## LuSeO₃F(100) slab (space group No. 11), d_slab = 8.5 Å
DFT (PBEsol) results
surface energy: 0.45 J/m^2

## Cu3Au-type TiPt₃
HSE03 results
D(E) averaged from about 0.4 eV below to about 0.4 eV above EF: 0.436 states/eV per atom